formula & space group & system & functional & result & expt. \\
\hline
orthorhombic titanium aluminum silicide TiAlSi & Cmcm & - & a learned potential, on a structure that the potential relaxed and DFT didn't & V$_{MLIP}$ (MLIP-relaxed geometry, not DFT-relaxed) 15.03 Å^3/atom; MLFF formation energy E$_{form}$ of the MLFF-optimised structure without DFT re-optimisation -0.332 eV atom⁻¹; MLIP energy above competing phases (MLIP-relaxed structure, no DFT relaxation) 168 meV per atom & - \\
LiCa2Al & Fm-3m & - & r²SCAN & room-temperature resistivity 55.6 μΩ cm & - \\
orthorhombic Ga$_4$Ru$_4$Ge$_4$Si & Cmce & - & r²SCAN & computed E$_{gap}$ 0.18 eV & - \\
Fe7Ga5Al19 & R3 & - & r²SCAN & net spin moment 0.00 Bohr magnetons per atom & - \\
Au1 Ca3 N1 & Pm3̄m & temperature: 300 & PET-MAD, anharmonic (SCPH), on a structure that the potential relaxed and DFT didn't & lowest static phonon frequency in the supercell at room temperature (SCPH, machine-learned potential) -33 cm⁻¹; lowest static phonon frequency among unit-cell-doubling modes at room temperature from SCPH using a machine-learning interatomic potential -33 cm⁻¹; anharmonicity score σ^A with quantum zero-point fluctuations at room temperature from SCPH using an MLIP 0.38; dynamical stabilization temperature (SCPH, machine-learned potential) 1880 K; lattice anharmonicity σ at room temperature (SCPH with a machine-learned force field, zero-point effects omitted) 0.39 & - \\
monoclinic ordered HgSe$_{1.5}$S$_{0.5}$ & P2$_1$ & - & r2SCAN+rVV10 & computed E$_{gap}$ 0.71 eV & - \\
tetragonal beryllium palladium telluride Be$_3$PdTe$_4$ & P$\bar{4}$m2 & temperature: 300 & r2SCAN+rVV10 & lattice thermal conductivity along [001] at room temperature obtained by solving the BTE with r2SCAN force constants 6.31 W m⁻¹ K⁻¹ & - \\
tetragonal PTO & P4mm & temperature: 300 & HSE & κ$_L$ along c at room temperature (HSE06, phonon BTE) 3.37 W m⁻¹ K⁻¹ & thermal conductivity 2 W/(m K) (single crystal) \\